Sr4PtZr3O12 (P-1), (001) surface, ending in Sr2O2 over 2 O, from the bulk band edges / r²SCAN / ionization potential (IP) 3.49 eV
FeAl0.733Si0.267 (#123), configurationally random alloy / r²SCAN / mean nearest-neighbour Fe–Al distance 2.49 Å / mean nearest-neighbour Fe–Si distance 2.41 Å / average NN distance d(Al–Al) 2.84 Å / mean nearest-neighbour Al–Si distance 2.84 Å / average NN distance d(Si–Si) 2.99 Å
TiO(SO4) (Pnma), O vacancy, site 4a at 0 0 0 / r²SCAN with HSE06 band edges (remark: further charges may be stable; The perfect crystal gains by a distortion that a defect or a carrier set off in another calculation, so it is probably unstable at 0 K, and these numbers are for the undistorted form) / number of singly occupied orbitals in the +2 charge state 0.00 / number of singly occupied orbitals in the +1 charge state 1
IrMoTa6 (#139), (001) face, terminated by half a plane of MoIr, with 2 Ta beneath / r²SCAN / surface energy 3.23 J m-2